First-principles data

formula	space group	system	functional	remark	result
reaction SiBr* + H* → HBr* + Si* on Si/Ti-terminated C54-TiSi2(131) (axes a < b < c)	-	-	harmonic transition-state theory on rev-vdW-DF2	this method missed its lab check on barriers; a lower minimum lies just before the saddle; the saddle is mainly another motion than the bond's breaking	log10 of the forward rate constant in s⁻¹ (200 °C, per site at unit coverages) 5.8; log10 of the forward rate constant in s⁻¹ (300 °C, per site at unit coverages) 7.3; log10 of the forward rate constant in s⁻¹ (400 °C, per site at unit coverages) 8.3
p(2×2) asymmetric-dimer reconstruction of clean Ge(100)	-	C atom (bonded to H and 2 O) of intact adsorbed HCOOH, coverage = 0.78/nm2	HSE06 ΔSCF on r2SCAN+rVV10 geometries	not checked against measurements; less sure, as electrons probably drifted into a level that the hole pulls down	core-level C 1s binding-energy shift (relative to C bonded to H and 2 O in gaseous HCOOH) -2.31 eV
monoclinic hafnium oxide	-	P_O, charge +2, spin 1/2, on the O site with 3 Hf at a mean 2.08 Å, about C1 symmetry, nucleus: P with 1 O at 1.69 Å and 3 Hf at 2.50 to 2.82 Å, part of the defect and with the most spin	DD-PBE0 on HSE06 geometries	this charge is never the stable one; the isotropic part lacks core polarization	isotropic ³¹P hyperfine coupling a 222 MHz; axial ³¹P hyperfine coupling b (A∥ = a + 2b) 228 MHz
cubic indium phosphide	F-43m	Li_In, charge state -2, free-carrier scattering neglected, defect concentration 1 × 10²⁰ cm⁻³	HSE06 (partly with r2SCAN force constants) + T-matrix and Boltzmann transport	the same calculation in r2SCAN missed its lab check on dopants that give free carriers; the defect's scattering is probably a little low; the change in the bonds probably reaches beyond the atoms calculated	mean phonon-defect scattering rate from the force-constant change alone (0.5 THz) 0.059 ns⁻¹; mean phonon-defect scattering rate from the force-constant change alone (1 THz) 1.5 ns⁻¹; mean phonon-defect scattering rate from the force-constant change alone (1.5 THz) 22 ns⁻¹; mean phonon-defect scattering rate from the force-constant change alone (2 THz) 54 ns⁻¹; mean phonon-defect scattering rate from the force-constant change alone (3 THz) 51 ns⁻¹
formation of Ga(OH)₂(NH₂)(H₂O) and GaF(OH)₂(H₂O) from HF and Ga(OH)₂(NHGa(OH)₂(H₂O))(H₂O) in aqueous solution	-	undissociated solutes at 1 mol L⁻¹ in pure water, no explicit solvent molecules	r2SCAN-D4/SMD//B3LYP-D4	checked against only a few measurements; the continuum hydrates HF too weakly	Gibbs energy of reaction at 25 °C -50.9 kJ/mol
CuCl₂(001) slab	-	reaction Cu(hfac)* + Cl* → Cu vacancy + CuCl(hfac)(g) at a top Cu atom (originally bonded to 4 Cl), 1.67 nm² surface cell	r2SCAN+rVV10	not checked against measurements; a lower magnetic state may exist	desorption energy of the etch product 1.74 eV
isolated neutral C–Kr atom pair	-	energies in the center-of-mass system, collision at zero impact parameter, lowest state found	scalar-relativistic ωB97M-V	not checked against measurements	distance of closest approach (at 1000 eV) 0.3862 Å; distance of closest approach (at 3000 eV) 0.2378 Å
initial complex of TaF₅ with SiH₂Cl₂ on the gas-phase ligand-exchange pathway to TaHF₄ + SiHCl₂F	-	total electron spin 0	r2SCAN-D4//ωB97X-D3(BJ)	not checked against measurements	enthalpy at 298 K relative to the separated reactants -28.4 kJ/mol
the aqueous cleavage of the Si-H bond of Si(SiH3)F2-H (a cluster model of silicon) by HF	-	3 further explicit waters, etchant at 1 mol/L, associative path	ωB97M-V/C-PCM//B3LYP-D4	this method missed its lab check	Gibbs energy of the reactant complex relative to the separated reactants (25 °C) 20.7 kJ/mol; Gibbs energy of the first transition state relative to the separated reactants (Si-F forms and H transfer, 25 °C) 28.4 kJ/mol; Gibbs energy of the intermediate relative to the separated reactants (adduct, 25 °C) 26.5 kJ/mol; Gibbs energy of the second transition state relative to the separated reactants (Si-H breaks and H transfer, 25 °C) 57.8 kJ/mol; Gibbs energy of the product complex relative to the separated reactants (25 °C) -64.7 kJ/mol
amorphous oxide with a metal composition of In:Ga:Zn = 10:1:1	-	O atom (bonded to 3 In and 1 Ga; to 3 In without the defect; 3.56 Å from the defect) at interstitial H (charge -1; as a hydroxyl; nearest metals In at 2.4 Å, In at 2.5 Å, In at 2.6 Å, In at 2.7 Å and In at 2.9 Å)	HSE06 on r2SCAN geometries	such values missed their lab check; a learned potential made the glass; the structure isn't a minimum in HSE06; it may ionize in a larger cell; metals trap two of the electrons, and in HSE06 such forms are almost never as stable as charge +1; includes a lasting rearrangement of the glass	quadrupole coupling C_Q of ¹⁷O -2.49 MHz
amorphous oxide with a metal composition of In:Ga:Zn = 1:1:4	-	Zn atom (neighbours O at 1.88, 2.01 and 2.02 Å; H at 1.63 Å; nearest metal Zn at 2.72 Å; 1.63 Å from the defect) at an O vacancy holding one H (charge -1; as H on metal; the missing O was bonded to 1 Ga and 2 Zn; nearest metals Zn at 1.6 Å, Zn at 1.7 Å, Zn at 2.1 Å, Zn at 2.2 Å and Zn at 3.3 Å)	LAK ΔSCF on r2SCAN geometries	not checked against measurements; a learned potential made the glass; it may ionize in a larger cell; metals trap two of the electrons, and in HSE06 such forms are almost never as stable as charge +1; includes a lasting rearrangement of the glass; without the cell's charged background, about 0.2 eV higher per unit of positive charge	core-level Zn 2p binding-energy shift (relative to its element's mean in the defect-free film) 0.18 eV
amorphous In₂O₃	-	In atom (neighbours O at 2.11, 2.13, 2.16, 2.17 and 2.30 Å; H at 1.89 Å; nearest metal In at 3.16 Å; 1.89 Å from the defect) at interstitial H (charge -1; as H on metal; nearest metals In at 1.9 Å, In at 2.0 Å, In at 2.9 Å, In at 3.1 Å and In at 3.1 Å)	HSE06 ΔSCF on r2SCAN geometries	not checked against measurements; a learned potential made the glass; usually not the lowest form at this charge; without the cell's charged background, about 0.2 eV higher per unit of positive charge	core-level In 3d binding-energy shift (relative to its element's mean in the defect-free film) -0.32 eV